Calculations on Mg₃Al₂O₃N₂ (space group R3m) with HSE06+D3 yield a heat of formation of -2.33 eV per atom.
Calculations on MnCo₄Sn (space group F4̄3m) with r2SCAN yield a heat of formation of 0.03 eV per atom.
With r2SCAN, we obtain for LiRu₉ (space group P3̄m1) a heat of formation of 0.03 eV per atom.
Calculations on NaZr2In3 (space group P4/mmm) with r²SCAN+rVV10 yield a heat of formation of -0.32 eV per atom.
With HSE06, we obtain for β-bismuth tantalate a heat of formation of -2.25 eV per atom.
Calculations on HfTaMoC₃ (space group Cmcm) with r2SCAN yield a heat of formation of -0.65 eV per atom.
Calculations on Ac3Ni4Rh2B6C3 (space group I4/mmm) with PBEsol yield a heat of formation of -0.42 eV per atom.
Calculations on Sr₁₆Bi₇PdPtSc₇O₄₈ (space group P1) with r2SCAN yield a heat of formation of -2.54 eV per atom.
Calculations on Pd₅Te₆ (space group P3̄1m) with r2SCAN yield a heat of formation of -0.34 eV per atom.
Calculations on rhombohedral C60 polymer (carbon) with HSE06+D3 yield a heat of formation of 0.43 eV per atom. In experiments on C (diamond, Fd-3m), the formation enthalpy is 1.88 kJ/mol (298 K, relative to graphite).
With r2SCAN, we obtain for Na₂Zn₃O₂Se₂ (space group C2/c) a heat of formation of -1.26 eV per atom.
With HSE06, we obtain for samarium aluminate perovskite a heat of formation of -3.43 eV per atom. When SmAlO3 (Pnma) is measured, the formation enthalpy is -1790 kJ/mol (perovskite, 298 K).
Calculations on zinc phosphorus triselenide (space group C2/m) with vdW-DF3-opt2 yield a heat of formation of -0.27 eV per atom.
Calculations on Ba₃AgCdS₃F₃ (space group C222) with HSEsol yield a heat of formation of -2.47 eV per atom.
Calculations on YFe₁₁Al (space group P4/nmm) with r2SCAN yield a heat of formation of -0.04 eV per atom.
Calculations on Li2MgHf2N4 (space group R-3m) with r²SCANh yield a heat of formation of -1.51 eV per atom.